| formula | space group | method | remark | result |
|---|---|---|---|---|
| CuMgAlTe3 | P21 | r2SCAN+rVV10 | - | calculated E_gap 1.86 eV |
| trigonal Cu2LaV2 | P-3m1 | DFT-r2SCAN | the magnetic order is undecided | magnetization M 0.07 μB/atom |